Computed values

formula	symmetry	case	functional	remark	result	measured
AgV2O4	I4_1/amd, no. 141	spins ferromagnetic	RPBE	-	net moment 0.43 μB per atom	-
trizinc diphosphide	Pn-3m, no. 224	-	DFT-PBEsol	-	density of states within about 0.2 eV of the Fermi level 0.124 states/eV per atom	-
1T-vanadium(IV) telluride	P-3m1, no. 164	-	PBE+D3(BJ)	-	net moment 0.25 μB per atom	-
AlCoLa2O6	P4/mmm, no. 123	-	WC	doubtful: it includes the strain energy of another functional's geometry	energy of formation -2.84 eV per atom	-
CdI2-type MgI2	P-3m1	+1.6% biaxial strain in the (0001) plane, other dimensions held	r2SCAN+D3(BJ)	-	mean distance to the nearest neighbour 2.941 Å; shortest distance from Mg to its first shell of neighbours 2.941 Å; longest distance from Mg to its first shell of neighbours 2.941 Å	-
ordered ScAl0.5Ga0.5O3	R-3, no. 148	at 15 GPa	DFT-PBE	-	volume 9.7 Å³ per atom	-
MgPbS2	I4/mcm, no. 140	-	r2SCAN+rVV10	-	volume 21.6 Å³ per atom	-
AlInO3	R32, no. 155	+2.25% uniaxial strain along [0001]	DFT (LDA)	-	energy relative to the unstrained cell 4.009 meV/atom; uniaxial stress, positive in tension 5.595 GPa	-
Mg2H2GeO5	Imm2, no. 44	-	MACE-MPA-0 (machine-learned potential)	-	energy of formation -2.08 eV per atom	-
NiCoGeSi	P2_1, no. 4	+2% biaxial strain in the (001) plane, other dimensions held	PET-OMat-S (machine-learned potential)	-	energy relative to the unstrained cell 10.26 meV/atom; mean in-plane stress, positive in tension 6.415 GPa	-
ordered PtCoSi0.5Ge1.5	Pm, no. 6	-	MACE-MPA-0 (machine-learned potential)	-	bulk modulus 156 GPa	-
ordered Ge0.5Si0.5O2	Pmmm, no. 47	-	MACE-MPA-0 (machine-learned potential)	-	volume 8.9 Å³ per atom	-
hexagonal lanthanum(III) bromide	P6_3/m, no. 176	-2.4% biaxial strain in the (0001) plane	hybrid DFT (HSE06)	-	calculated band gap 4.70 eV	unstrained LaBr3 (P63/m): band gap = 5.3 eV
Ga2NbTi	Pmmm, no. 47	-0.75% biaxial strain in the (001) plane	SevenNet-l3i5 (machine-learned potential)	without LO-TO splitting	top optical phonon 268 cm⁻¹	-
FeTeSe	Pmn2_1, no. 31	+1.5% uniaxial strain along [010]	DFT-PBEsol	doubtful: the gap is so narrow that the bands may be crossed or inverted	calculated smallest direct gap 0.511 eV	-
CoAgCaAs2	I-4m2, no. 119	-0.75% biaxial strain in the (110) plane	DFT-PBEsol	not the ground state	lattice constant a 4.144 Å; lattice constant c 10.50 Å; density 6.570 g/cm³; mean distance to the nearest neighbour 2.615 Å; shortest distance from As to its first shell of neighbours 2.477 Å; longest distance from As to its first shell of neighbours 2.535 Å	-